DFT results

We ran PBE on the (1 0 0) facet of Zn<sub>3</sub>O<sub>2</sub>S in Imm2 (3.5 Å thick) and found that its electron affinity is 3.71 eV.
We ran r²SCAN on the neutral point defect Vac<sub>Ti</sub> (site 1 of 2) in HfTi<sub>2</sub>VO<sub>8</sub> in Pm (periodic cell with 24 atoms) and found that its mean outward shift of the defect site's first shell of neighbours is 0.192 Å and its largest shift of a host atom is 0.431 Å.
When the neutral point defect V<sub>Mo</sub> (next to 6 Se) in MoSeS in P-3m1 (periodic cell with 36 atoms) is calculated with r²SCAN+D3(BJ), the mean outward shift of the defect site's first shell of neighbours is -0.027 Å and the largest shift of a host atom is 0.039 Å.
When the (010) surface of ZrTiSi2 in Pmn21 (13.5 Å film) is calculated with PBE, the surface energy is 2.41 J/m2.
We ran SCAN on a neutral Ge vacancy (site 2 of 3) in Sn3Ge3N8 in Pm (28-atom cell) and found that its net spin moment of the cell is 4 μB and its largest spin moment on one atom is 0.785 μB.
When B2 ScAl in Pm-3m is calculated with PBE, the density of states within about 0.4 eV of the Fermi level is 0.515 states/eV per atom.
We ran PBEsol on the (11-20) facet of PbSnSeTe in R3m (8.7 Å thick) and found that its surface energy is 0.32 J/m2.
We ran revPBE on ZrVP in Pnma and found that its density of states within about 0.4 eV of the Fermi level is 0.497 states/eV per atom.